First-principles data

AlN, Al vacancy next to a S-on-N substitution, charge -1, spin 1/2, about C1 symmetry, nucleus: Al with 3 N at 1.86 to 1.88 Å and 1 S at 2.23 Å, 5.16 Å from the atom with the most spin
functional: HSE06 hybrid DFT
remark: rough, as it's sensitive to the k-mesh; the isotropic part lacks core polarization
principal ²⁷Al hyperfine value (smallest in size): 1.59 MHz
principal ²⁷Al hyperfine value (middle in size): 1.62 MHz
principal ²⁷Al hyperfine value (largest in size): 6.21 MHz

zircon-type HfO4Si, La-on-Hf substitution next to an Al-on-Si substitution, charge -1, spin 1/2, about C1 symmetry, nucleus: Al with 4 O at 1.69 to 1.75 Å, part of the defect, 1.75 Å from the atom with the most spin
functional: HSE06 hybrid DFT
remark: the isotropic part lacks core polarization
principal ²⁷Al hyperfine value (smallest in size): -24.0 MHz
principal ²⁷Al hyperfine value (middle in size): -27.1 MHz
principal ²⁷Al hyperfine value (largest in size): -28.0 MHz